Q: What does r2SCAN ΔSCF on r2SCAN+rVV10 geometries give for a surface Cu atom (bonded to 9 Cu, and to Cl and Mo of the adsorbate; 0.1 Å above the adsorbate-free surface's top heavy atom) beside intact adsorbed MoO2Cl2 on bare Cu(111) (coverage 1.14 per nm²) (remark: its lab check passed, but had no case like this; partly dissociated, with a bond stretched by over 18%; at best metastable, as a reacted form is lower)?
A: The core-level Cu 2p3/2 binding energy (from the Fermi level, calibrated to one measured line) is 932.60 eV, the core-level Cu 2p3/2 binding-energy shift (relative to the substrate's own line) is -0.21 eV, the initial-state part of the Cu 2p3/2 shift (relative to the substrate's own line) is -0.30 eV and the final-state (screening) part of the Cu 2p3/2 shift (relative to the substrate's own line) is 0.09 eV.